Simulation summary

According to PBEsol, orthorhombic niobium vanadium silicide NbV₂Si₆(001) surface [#21] (19.2 Å film) has a surface energy of 2.46 J/m2.